[rev-vdW-DF2] H2S on the bare nickel (111) surface, 1.20 intact molecules per nm² (remark: at best metastable, as a reacted form is lower in r2SCAN+rVV10): shortest bond from adsorbate S to surface Ni = 2.17 Å
[rev-vdW-DF2] atomic S adsorbed on bare NiSi(010), in the setting Pnma, whose b is the shortest axis, θ = 0.89 nm⁻² (remark: the thin slab distorts; the surface is metastable, as it has a lower form; a bond of the surface opens): shortest bond from adsorbate S to surface Ni = 2.36 Å
[RPBE] H2S adsorbed on bare NiAl(110), coverage 1.08 per nm², intact: shortest bond from adsorbate S to surface Ni = 2.35 Å